Calculated properties

PBEsol gives a neutral Sc vacancy (6-fold site) in Sc2RhGeSi (C2/m) (30-atom cell, from the pure elements) a defect formation energy of 3.37 eV.